DFT results

We ran TASK on substitutional copper (Cu_Ga) with additional hydrogen near the a-Al2O3/a-InGaZnO4 heterointerface (1.9 Å deep in a-InGaZnO4, measured from interface 1) (remark: one site in one model; a metastable level in HSE06; the glass itself may hold the carrier; includes a wider rearrangement of the stack; its depth differs with its charge; the same calculation in HSE06 missed its lab check) and found that its thermodynamic charge-state transition energy (+3/+2) measured from the valence band top of amorphous InGaZnO4 is 0.45 eV.

When N replacing O, with added H, close to the interface of the a-SiO2/a-InGaZnO4 heterostructure, model no. 2 (1.5 Å deep in a-InGaZnO4, measured from interface 1) is calculated with HISS (remark: one site in one model; a metastable level in HSE06; the passivant doesn't stay bonded at the defect; the same calculation in HSE06 missed its lab check), the thermodynamic charge-state transition energy (+1/0) measured from the valence band top of amorphous InGaZnO4 is 1.03 eV.

We ran DFT (r2SCAN) on H interstitial near the amorphous HfO2/amorphous InGaZnO4 interface (0.3 Å from interface 1 in a-HfO2, bonded to 1 O for q = +1 and to 1 In + 1 Zn for q = -1) (remark: one site in one model; a metastable level in HSE06; its depth differs with its charge; the same calculation in HSE06 missed its lab check) and found that its thermodynamic charge-state transition energy (0/-1) measured from the valence band top of amorphous InGaZnO4 is 0.32 eV.